{"formula": "SrPd2Al2", "sg": "I4/mmm", "case": "(103) surface", "xc": "DFT (PBEsol)", "work function φ [eV]": 3.73}
{"formula": "LiCu₃", "sg": "Pm3̄m, #221", "case": "(111) surface plane", "xc": "r2SCAN meta-GGA", "work function φ [eV]": 3.99}
{"formula": "Ba₅YO₆", "sg": "C2/m, #12", "case": "(001) surface plane", "xc": "r2SCAN meta-GGA", "work function φ [eV]": 2.69}
{"formula": "ScCuAl4", "sg": "I4/mmm", "case": "(118) surface", "xc": "r2SCAN meta-GGA", "work function φ [eV]": 4.16}
{"formula": "As₃Se₂", "sg": "R3̄m, #166", "case": "(011̄2) surface plane", "xc": "r2SCAN+rVV10", "work function φ [eV]": 4.85}
{"formula": "CaPt₂Al₂", "sg": "I4/mmm, #139", "case": "(103) surface plane", "xc": "r2SCAN meta-GGA", "work function φ [eV]": 3.90}
{"formula": "Rh₂IrTe₃", "sg": "P6₃/mmc, #194", "case": "(101̄0) surface plane", "xc": "r2SCAN+rVV10", "work function φ [eV]": 4.79}
{"formula": "CuRhTe₂", "sg": "P3̄m1, #164", "case": "(011̄2) surface plane", "xc": "r2SCAN meta-GGA", "work function φ [eV]": 4.69}
{"formula": "Dy2RhCu", "sg": "Fm-3m", "case": "(110) surface", "xc": "r2SCAN meta-GGA", "work function φ [eV]": 3.23}
{"formula": "LiLaMg₂", "sg": "P4₂/mmc, #131", "case": "(112) surface plane", "xc": "r2SCAN meta-GGA", "work function φ [eV]": 3.22}
{"formula": "SrGe₈", "sg": "P3̄m1, #164", "case": "(011̄3) surface plane", "xc": "r2SCAN meta-GGA", "work function φ [eV]": 4.50}
{"formula": "MgAl₃", "sg": "R3̄m, #166", "case": "(101̄4) surface plane", "xc": "r2SCAN meta-GGA", "work function φ [eV]": 3.81}
{"formula": "Sc₁₂C₅S₇", "sg": "P3̄1m, #162", "case": "(112̄0) surface plane", "xc": "r2SCAN meta-GGA", "work function φ [eV]": 3.63}
{"formula": "Sc₂ReAl", "sg": "Fm3̄m, #225", "case": "(111) surface plane", "xc": "r2SCAN meta-GGA", "work function φ [eV]": 3.50}
{"formula": "ScCuAu", "sg": "Cmcm, #63", "case": "(021) surface plane", "xc": "r2SCAN+rVV10", "work function φ [eV]": 3.30}
{"formula": "RbBiO₃", "sg": "Pm3̄m, #221", "case": "(110) surface plane", "xc": "r2SCAN meta-GGA", "work function φ [eV]": 6.73}
{"formula": "NbS₂", "sg": "C2/m, #12", "case": "(201̄) surface plane", "xc": "r2SCAN+rVV10", "work function φ [eV]": 5.59}
{"formula": "L12 ZrIr₃", "case": "(111) surface plane", "xc": "r2SCAN+rVV10", "work function φ [eV]": 4.80}
{"formula": "Ni₂BeSi₂", "sg": "P3̄m1, #164", "case": "(101̄0) surface plane, spin-unpolarized", "xc": "r2SCAN meta-GGA", "work function φ [eV]": 4.70}
{"formula": "CsAuZn", "sg": "R3̄m, #166", "case": "(011̄2) surface plane", "xc": "r2SCAN meta-GGA", "work function φ [eV]": 2.30}
{"formula": "Co₇Ni₈Ga", "sg": "I4/mmm, #139", "case": "(111) surface plane", "xc": "r2SCAN meta-GGA", "work function φ [eV]": 4.95}
{"formula": "Sc₄Se₃S₂", "sg": "C2/m, #12", "case": "(312̄) surface plane", "xc": "r2SCAN+rVV10", "work function φ [eV]": 3.45}
{"formula": "Ta₃Ge", "sg": "Pnma, #62", "case": "(110) surface plane", "xc": "r2SCAN meta-GGA", "work function φ [eV]": 4.64}
{"formula": "Fe₃Pt", "sg": "Immm, #71", "case": "(121) surface plane", "xc": "r2SCAN meta-GGA", "work function φ [eV]": 4.22}